Calculated properties

We ran DFT (r2SCAN) on a fluorine dopant on an oxygen site in anatase-type ZrO2 (12.5% F) and found that its a is 4.088 Å, its c-axis length is 10.52 Å, its average distance from the dopant site to its 3 nearest neighbors is 2.236 Å and its volume change per atom is 2.009 %.